Mg6IrPd2 (space group P-3m1), (0001) surface, 8.5 Å film
functional: SCAN+rVV10
remark: doubtful
N(E) within ~0.2 eV of EF: 0.380 states/eV per atom